Within r2SCAN+rVV10 with the gap of HSE06, with independent particles, lanthanum rhenium oxide (La₂ReO₅) (I4/m) (gap: HSE06, wavelength: 2000, pitch: 900, height: 1000) is found to have a film's refractive index n at 2000 nm of 2.30 and a film's extinction coefficient k at 2000 nm of 0.00.
copper niobium oxide (Cu₂Nb₄O₁₁) (Cc) (gap: HSE06, wavelength: 2000, pitch: 900, height: 1000) was studied in r2SCAN with the gap of HSE06, with independent particles, where its film's refractive index n at 2000 nm equals 2.46 and its film's extinction coefficient k at 2000 nm equals 0.00.